- monoclinic Ti₂PdNiSi₂ in P2₁/m, #11: DFT-PBE formation energy -0.85 eV/atom
- tetragonal PtCoNi₂Si₈ in P4mm, #99: DFT-PBE formation energy -0.41 eV/atom
- trigonal Al₆PAs₂Sb₃ in P3m1, #156: DFT-PBEsol formation energy -0.25 eV/atom
- monoclinic Pt₂AgCu₃ in Pm, #6: revPBE (remark: doubtful: it includes the strain energy of another functional's geometry) formation energy -0.02 eV/atom
- hexagonal RhSn in P6₃/mmc, #194: DFT-PBE formation energy -0.45 eV/atom
- FeSi-type AlPt: DFT-PBE (remark: doubtful: it includes the strain energy of another functional's geometry) formation energy -1.03 eV/atom; vs experiment: formation enthalpy = -47.95 kcal/mol (298 K)
- monoclinic Sr₅NiCr₄O₁₄ in C2/m, #12: PBE+U formation energy -2.49 eV/atom
- cubic W₄GeC₃ in P-43m, #215: MACE-MPA-0 (machine-learned potential) formation energy 0.65 eV/atom
- monoclinic Pb₄SSeTe₂ in C2/m, #12: SevenNet-0 (machine-learned potential) formation energy -0.49 eV/atom
- CdHgSbCl in P3m1: MACE-MPA-0 (machine-learned potential) formation energy -0.27 eV/atom
- tetragonal BiAsS₄ in I4₁/a, #88: SevenNet-l3i5 (machine-learned potential) formation energy -0.01 eV/atom
- trigonal CSi₃O₈ in P3m1, #156: SevenNet-0 (machine-learned potential) formation energy -2.24 eV/atom
- tetragonal Sr₂RuTaO₆ in P4/mmm, #123: DFT-PBEsol formation energy -2.56 eV/atom
- hexagonal Hf₃Si₃N₈ in P-6, #174: DFT-r2SCAN (remark: doubtful: it includes the strain energy of another functional's geometry) formation energy -1.32 eV/atom
- cubic BaTiO₃ in Pm-3m, #221: rSCAN formation energy -3.42 eV/atom; vs experiment: BaTiO3 (P4mm): formation enthalpy = -1659.8 kJ/mol (298 K)
- rhombohedral Rb₂CdSeSO₆ in R-3m, #166: SevenNet-0 (machine-learned potential) formation energy -1.43 eV/atom
- cubic EuTe in Fm-3m, #225: DFT-PBEsol formation energy -1.70 eV/atom; vs experiment: formation enthalpy = -389.9 kJ/mol (rock-salt, 298 K)
- In7P5As2 in C2, C2 order with 52% unlike pairs: DFT-r2SCAN formation energy -0.38 eV/atom
- monoclinic SnCO₄ in C2/m, #12: DFT-PBE (remark: doubtful: it includes the strain energy of another functional's geometry) formation energy -0.92 eV/atom
- orthorhombic HfZr₂GeO₈ in Pmm2, #25: DFT-PBE (remark: doubtful: it includes the strain energy of another functional's geometry) formation energy -2.82 eV/atom
- trigonal Ga₄Se₃S in P3m1, #156: MACE-MPA-0+D3(BJ) (machine-learned potential) formation energy -0.63 eV/atom
- RuNi3CuAl5 in P4mm: SevenNet-0 (machine-learned potential) formation energy -0.62 eV/atom
- cubic RhCo in Pm-3m, #221: DFT (LDA) formation energy 0.26 eV/atom
- high quartz (SiO₂): r2SCAN+rVV10 formation energy -3.04 eV/atom; vs experiment: SiO2 (amorphous, vitreous): formation enthalpy = -903.49 kJ/mol (298 K)